Calculated properties

* cubic perovskite SrCrO3: DFT-r2SCAN ⟨σ_abs⟩/V over the 700–1350 nm band for a small sphere in H₂O 8.9 μm² per μm³, ⟨σ_abs⟩/V over the 400–700 nm band for a small sphere in H₂O 11.6 μm² per μm³
* alpha-Sr2CrO4: DFT-r2SCAN ⟨σ_abs⟩/V over the 700–1350 nm band for a small sphere in H₂O 5.4 μm² per μm³, ⟨σ_abs⟩/V over the 400–700 nm band for a small sphere in H₂O 7.4 μm² per μm³